Q: What does rev-vdW-DF2 give for monoclinic Sn2Ge6S3Se5 (Pm)?
A: The conduction-band effective mass is 0.26 m_0.

Task: estimate the PW91 result for an ultrathin sheet of monoclinic Hf3TiSSe7 (Cm) (2-layer stack).
Answer: conduction band minimum below the vacuum level 5.31 eV

Measurements on Ag (Fm-3m) find a mean surface energy of 1.14 J/m² (crystal-vapour).
Task: estimate the CHGNet 0.3.0 (machine-learned potential) result for the (001) surface of Ag (Fm-3m) (12.2 Å film).
Answer: surface energy σ 0.56 J/m2

Q: What does r2SCAN give for a film, in (100) orientation, of KAlF4 (potassium aluminium tetrafluoride) (slab thickness of about 7 Å, indexed in the ordered cell, F atoms nearest the surface replaced with H)?
A: The conduction band minimum below the vacuum level is 1.04 eV.

Q: What does PBE give for rhombohedral ZnSiN2 (zinc silicon nitride) (R3m)?
A: The hole eff. mass (directional harmonic avg.) is 0.552 m_0, the VRH shear modulus G is 90.32 GPa, the Young's modulus E in the Hill approximation is 230.2 GPa, the elastic stiffness c11 is 315.0 GPa and the elastic stiffness c12 is 112.1 GPa.

Q: What does PBEsol give for tetragonal Ga3AsN2 (I-4m2)?
A: The DOS near EF (about ±0.4 eV) is 0.092 states/eV per atom.

Task: estimate the r2SCAN result for orthorhombic Mg6GaSb (Pmm2).
Answer: a 5.053 Å, b 6.207 Å and unit cell dimension c 5.505 Å

Task: estimate the r2SCAN result for a neutral cobalt vacancy (site 1 of 2) in monoclinic CaZrCo4Si4 (C2/m) (calculated in a cell of 30 atoms).
Answer: DOS near EF (about ±0.4 eV) 0.498 states/eV per atom

In experiments on bulk LiGaO2 (orthorhombic, Pna21), the band gap is 5.6 eV.
Q: What does HSE06 give for the (100) surface of LiGaO2 (Pna21) (5.4 Å film)?
A: The calculated smallest valence-to-conduction band gap at the same k-point is 5.045 eV.

Task: estimate the PET-OMAD-S (machine-learned potential) result for a (11-20) slab of rhombohedral Ca2N (calcium subnitride) (R-3m) (thickness t = 7.1 Å).
Answer: surface energy σ 0.71 J/m2

Task: estimate the PBEsol result for a (1 0 0) slab of orthorhombic TiCrO4 (Pmn21) (thickness t = 5.8 Å).
Answer: conduction band minimum below the vacuum level 5.28 eV

Task: estimate the PET-OMAD-S (machine-learned potential) result for neutral aluminum on the indium site in rhombohedral AlInN2 (R3m) (28-atom simulation cell, with respect to the elemental phases).
Answer: defect formation energy -3.21 eV

Q: What does PBEsol give for Ga substituting for Si (site 2 of 2) in WSiC2 (P3m1) (1 in 8)?
A: The DOS near EF (about ±0.4 eV) is 0.346 states/eV per atom.

Q: What does PBEsol give for Mn2FeCo2Ni7 (Pm)?
A: The net spin moment is 1.23 μB per atom.

Task: estimate the PBEsol result for a neutral vanadium vacancy in orthorhombic HfVO4 (Cmmm) (calculated in a cell of 24 atoms).
Answer: DOS near EF (about ±0.4 eV) 0.228 states/eV per atom, M_tot per cell 0.001 Bohr magnetons and maximum local spin moment 0.000 Bohr magnetons

Task: estimate the HSE06@PBE result for a (1 0 0) slab of monoclinic SiGeN2O (P21) (thickness t = 9.7 Å).
Answer: conduction band minimum below the vacuum level 3.60 eV